Simulation summary

PBEsol predicts that a neutral H interstitial in Ca2LaFeO6 (R-3) (40-atom cell) (remark: not the ground state) has a total spin moment per cell of 11 Bohr magnetons and a largest local magnetic moment (spin contribution) of 2.182 Bohr magnetons.
SOGGA gives W substituting for As (3-fold site) in As2Se3 (C2/m) (1 in 12) (remark: doubtful: the moment doesn't fit the electron count, so bands are partly filled on this k-mesh) a total spin moment per cell of 2.581 Bohr magnetons and a largest local magnetic moment (spin contribution) of 1.452 Bohr magnetons.